First-principles data

We ran r2SCAN+rVV10 on SiH(NMe2)3 adsorbed on bare W(110) (coverage 0.88 per nm², intact) (remark: at best metastable, as a reacted form is lower in r2SCAN+rVV10) and found that its sum of the net atomic Bader charges over the adsorbate is -0.52 e and its ΔΦ is -1.58 eV.
When AlCl3 adsorbate on clean α-quartz SiO2(0001), siloxane-terminated (coverage 0.70 per nm², intact) is calculated with r2SCAN+rVV10, the sum of the net atomic Bader charges over the adsorbate is 0.03 e and the change in vacuum level on adsorption is 0.84 eV.
We ran r2SCAN+rVV10 on GaMe3 adsorbed on hydroxylated anatase TiO2(001), with 4.7 terminal OH per nm² (coverage 0.78 per nm², intact) (remark: the real surface's reconstruction is left out) and found that its sum of the net atomic Bader charges over the adsorbate is -0.01 e and its change in vacuum level on adsorption is 0.05 eV.
When W(CO)6 adsorbed on bare Si(100), with buckled dimers (p(2×2)) (coverage 0.85 per nm², intact) is calculated with r2SCAN+rVV10 (remark: at best metastable, as a reacted form is lower in r2SCAN+rVV10), the sum of the net atomic Bader charges over the adsorbate is -1.58 e and the change in vacuum level on adsorption is -0.16 eV.